Calculated properties

Task: estimate the G0W0@ωB97X-D3(BJ)//ωB97X-D3(BJ) result for gaseous SnMe3(vinyl) (name: trimethyl(vinyl)tin).
Answer: binding energy of the occupied level numbered 1 from the HOMO, degenerate sets counted once 9.7 eV

Q: What does PBEsol at r²SCAN's lattice give for C on O's site next to Mg on Zr's site in monoclinic ZrO2 (P21/c) (charge 0, at a 3-fold site of O, C1 symmetry, local vibrational mode: the only one, mainly a stretch of O-C) (remark: its lab check passed, but had no case like this)?
A: The ν_harm is 1255 cm⁻¹.

Q: What does DFT-PBEsol give for a single Ru adatom on two layers of pseudomorphic Mo on Ru(0001) (remark: the same calculation in r2SCAN+rVV10 missed its lab check on metal adatoms; the adatom is partly embedded, or the surface buckles under it; the added element's arrangement is assumed)?
A: The adsorption energy referenced to the isolated gas-phase atom (negative if bound) is -6.857 eV.

Q: What does DFT (r2SCAN) give for a regular Si-N bond near the interface of Si3N4 on Si(001) (0.5 Å into the Si from interface 1, total charge 0, reaction: among the atoms of Si-N + HF, a step that breaks F-H and forms Si-F and N-H) (remark: one path at one site in one model; not checked against measurements)?
A: The reaction energy is -0.14 eV.

Q: What does LAK on r²SCAN geometries give for an O atom (bonded to 1 In, 1 Ga and 1 Zn; 2.66 Å from the defect) at interstitial H (charge -1; as H on metal; nearest metals Zn at 1.7 Å, Zn at 1.8 Å, Zn at 1.9 Å, Ga at 3.5 Å and In at 3.5 Å) in a-In–Ga–Zn–O with cation ratio In:Ga:Zn = 2:1:3 (remark: such values missed their lab check; a learned potential made the glass; usually not the lowest form at this charge; includes a lasting rearrangement of the glass)?
A: The ¹⁷O quadrupolar coupling constant C_Q is 4.74 MHz.

Q: What does DFT (r2SCAN) give for Mg replacing Ti (Mg_Ti) in anatase (TiO₂) (net magnetization 1 μB (q = -1), 0 μB (q = -2)) (remark: one charge is never the lowest (negative U); from an extrapolated curve; such values missed their lab check)?
A: The Franck–Condon shift dFC in charge state -1, from the geometry of charge state -2 is 0.83 eV and the dimensionless Huang–Rhys coupling constant S for the defect relaxing in charge state -1 from its charge -2 geometry is 20.

Q: What does hybrid DFT (HSE06) give for an N vacancy with added H near the interface of Si₃N₄ on the polar faces of GaN (3.4 Å deep in a-Si₃N₄ on Ga-face GaN (0001), interface 1) (remark: one site in one model; the defect moves or rebonds away from this site)?
A: The M_tot (spin) for charge state 0 is 0.00 μ_B, the d_min of the H atom (bond to Si, q = 0) is 1.464 angstrom and the intrinsic atomic orbital charge, H atom, q = 0 is -0.16 e.

Task: estimate the DFT (r2SCAN) result for a Zn atom (bonded to 4 O; 3.66 Å from the defect) at interstitial H (charge +1; as a hydroxyl; nearest metals Ga at 2.5 Å, Zn at 2.5 Å, Zn at 2.6 Å, In at 2.8 Å and Ga at 3.0 Å) in a-In–Ga–Zn–O with cation ratio In:Ga:Zn = 1:2:1 (remark: not checked against measurements; a learned potential made the glass; without the cell's charged background, about 0.2 eV higher per unit of positive charge; with the core hole its sign may differ).
Answer: Zn 1s BE shift (initial state only) vs. mean Zn BE of the defect-free film -0.46 eV and ΔEB(Zn 1s, initial state) with respect to the same site in the defect-free cell 0.00 eV

Q: What does a mean-field microkinetic model on r²SCAN+rVV10//rev-vdW-DF2 (worse than guessing on published processes) give for thermal atomic layer deposition of Co on Co(0001) using bis(cyclopentadienyl)cobalt followed by H₂O₂ (doses: 10 Pa for 2 s then 100 Pa for 10 s, with 5 s purges) (remark: this model missed its lab check; the model has no sink for the precursor's carbon, so any that stays limits growth; no growth of Co, with solid C favoured; that may be false, as this functional puts deposition too far uphill)?
A: The net growth per cycle (GPC) of Co at 100 °C is 0.00 atoms/nm² and the net growth per cycle (GPC) of Co at 200 °C is 0.00 atoms/nm².

Q: What does r²SCAN+rVV10//rev-vdW-DF2 give for the reaction AlH(CH3)2* → AlH(CH3)* + CH3* on Al-terminated γ-TiAl(110) precovered with 7.3 I per nm² (1.37 nm² cell) (remark: the same calculation in rev-vdW-DF2 missed its lab check on clean surfaces' barriers; the layer has a lower arrangement that the search missed; the barrier may be too high, as the path starts above the reactants' lowest state; the surface itself rearranges; counts from the reactant's rearranged layer; the top may be too high, as its layer is in a higher form than the reactant's; the search may have missed a lower arrangement of the layer; may include a further rebuilding of the surface; no saddle was found on the path; the slab's lower magnetic state isn't used; it binds differently on the clean surface; the clean surface's value is doubtful)?
A: The shift in the gas-referenced energy maximum of the proposed path relative to the clean surface is 1.27 eV.

Q: What does r²SCAN+rVV10 give for the band of the skeletal bend at C bonded to Co, Ir and O (mixed with the Ir-C stretch of C bonded to Co, Ir and O; skeletal bend at Co bonded to six C and three Ir; the highest in wavenumber of 3 such; one mode per cell) at the reacting site after the step CoCp(CO)2 → Co(C5H5)(CO)* + CO* on bare Ir(111) (1.0 nm² cell) (remark: the product may have lower forms)?
A: The band composition (share of the assigned motion) is 32 %.

Q: What does DFT (r2SCAN) give for the C–O complex (C_P–O_P) in InP (charge 0, Cs symmetry, local vibrational mode: the 5th highest of 6) (remark: the structure may be metastable in r2SCAN)?
A: The fractional contribution of the defect's oxygen atom to the kinetic energy of the mode is 0.90 and the angle between ⟨110⟩ and the displacement of the defect O atom is 4 °.

Task: estimate the PBEsol + defect scattering theory result for the N–vacancy complex (Nᵢ–V_Zr) in ZrAl (Cmcm, no. 63) (in a hole beside the vacant site) (remark: not checked against measurements; another form has nearly the same energy).
Answer: Tr(Δρ0)/(3c) (c → 0) 50.3 μΩ cm per at.%

Task: estimate the PBEsol ΔSCF on r²SCAN+rVV10 geometries result for an O atom (in C2HF3O2; bonded to C, and to Si of the surface) of reacted CF3COOH (turned into C3H4F3O2 (with CH3 from the slab, on Si)) on amorphous SiO₂ terminated with 2.1 OSiMe3 and 2.1 OH per nm² (coverage = 0.69/nm2) (remark: not checked against measurements; one small patch, and a learned potential made the glass; the surface is metastable, as it has a lower form; other products may be lower).
Answer: O 1s XPS chemical shift referenced to the O atom bonded to C in the free CF₃COOH molecule -2.39 eV

Task: estimate the HSE06 ΔSCF on r²SCAN geometries result for an O atom (neighbours Ga at 1.86 Å (which has 4 O), Ga at 1.87 Å (4 O), Ga at 1.92 Å (4 O); 2.07 Å from the defect) at an O vacancy (charge +2; the missing O was bonded to 3 Ga; nearest metals Ga at 2.1 Å, Ga at 2.2 Å, Ga at 3.0 Å, Ga at 3.1 Å and Ga at 3.3 Å) in amorphous Ga2O3 (remark: not checked against measurements; a learned potential made the glass; without the cell's charged background, about 0.2 eV higher per unit of positive charge).
Answer: O 1s core-level binding energy shift relative to the O average in the defect-free film 1.18 eV

Task: estimate the DFT (r2SCAN) result for diamond (Fd-3m) with Sb on 3.12% of the C sites (5.5×10²¹ cm⁻³) (periodic array of neutral dopants, at the undoped r2SCAN lattice) (remark: not checked against measurements).
Answer: calculated bandgap shift caused solely by the dopants' lattice strain -0.239 eV

Task: estimate the DFT (r2SCAN) result for missing O atom with 2 H atoms added, near the boundary of amorphous Al₂O₃ on amorphous SiO₂ (0.5 Å into the a-SiO₂ from interface 1) (remark: one site in one model; the same calculation in HSE06 missed its lab check).
Answer: 0/-2 trap level above the valence band edge of amorphous Al₂O₃ 4.19 eV

Task: estimate the DD-r²SCAN result for the B–vacancy complex (B_Si–V_N) in beta-Si₃N₄ (3-fold Si-coordinated N site, mean distance 1.73 Å, total magnetic moment 1 μB for q = +1 and 0 μB for q = 0) (remark: one charge is never the lowest (negative U)).
Answer: mass-weighted atomic displacement between the relaxed +1 and 0 charge states 2.85 amu^½ Å and ΔR_max between charge states +1 and 0 0.36 angstrom

Task: estimate the PBEsol + Landauer transport result for NiAl (CsCl structure) Σ3 (111)[1-10] STGB containing Zn substituted for Ni (with 3.52 solute atoms per square nanometre) (remark: the same calculation in r2SCAN missed its lab check on pure metals' clean boundaries; may not be converged).
Answer: change in specific resistance relative to the clean grain boundary 0.108 fΩ m², areal resistance 0.787 fΩ m², R̄ 46.0 % and conductance per area from the Landauer formula 0.5850 ×10¹⁵ S/m²

Task: estimate the RPBE//rev-vdW-DF2 result for the reaction Ti(CH3CH(CH2)O)* → Ti* + CH3CH(CH2)O* on Si/Ti-terminated C54-TiSi2(131) (axes a < b < c) (remark: this method puts whole depositions too far uphill).
Answer: reaction energy relative to isolated adsorbed species, without coadsorbate interactions 0.67 eV

Q: What does hybrid DFT (HSE06) give for the Si–Zr complex (Si_Al–Zr_Al) in AlN (charge 0, spin 1, about C1 symmetry, nucleus: Al with 4 N at 1.89 to 1.94 Å, 2.8 Å from the atom with the most spin)?
A: The quadrupole coupling constant CQ(²⁷Al) is 3.73 MHz, the asymmetry parameter η is 0.48, the net spin within the atom's Voronoi cell is 0.120 electrons, the integrated p spin density inside the atomic PAW sphere is 0.012 electrons and the d-orbital spin population in the atom's PAW sphere is 0.018 electrons.

Task: estimate the hybrid DFT (HSE06) result for Ca on Hf's site next to N on O's site in monoclinic HfO2 (P21/c) (in its lowest form at each charge) (remark: the supercell may bias an open shell's anisotropy; not checked against measurements).
Answer: lowest eigenvalue of the elastic dipole tensor in charge state +1, with the Fermi level at the VBM (positive for lattice expansion) 9.3 eV, intermediate principal value of the force dipole tensor (elastic dipole, positive for dilation of the crystal) in the +1 charge state, EF at the valence band top 14.5 eV and largest eigenvalue of the defect force-dipole tensor at charge +1, with the Fermi level at the valence band edge (positive when the defect expands the lattice) 18.3 eV

Q: What does DFT-PBEsol give for grain boundary diffusion of Ti along the Σ5 (310)[001] symmetric tilt grain boundary in fcc Al (remark: the same calculation in r2SCAN missed its lab check)?
A: The segregation energy referenced to the solute's lowest-energy site in bulk Al (negative values favor segregation) is -0.06 eV.

Task: estimate the r²SCAN+rVV10 result for one N2 molecule in glassy TiSi₂O₆ (at rest in the deepest energy well of a single cell, centered 3.12 Å from the closest atom of the undisturbed matrix, with a closest contact of 2.60 Å between N and Ti) (remark: a learned potential made the glass; bonds of the glass change).
Answer: net Bader charge on the molecule -0.01 e, molecular bond length 1.111 angstrom, displacement of the most displaced atom of the amorphous host 0.70 angstrom and distortion energy of the glass matrix 0.04 eV